Formula; System; Functional; R(Rh-O_LG) in the reactant, LG = leaving group [Å]; Σ(Wiberg-Mayer bond orders) to the leaving ligand; Bader charge of the leaving ligand in the reactant [e]; Electronic bond dissociation energy without fragment relaxation [kJ mol⁻¹]
gas-phase reaction Rh(hfac)(CO)2 → Rh(CO)2 + hfac; hfac: hexafluoroacetylacetonato; PBE0-D3(BJ); 2.036; 0.60; -0.67; 496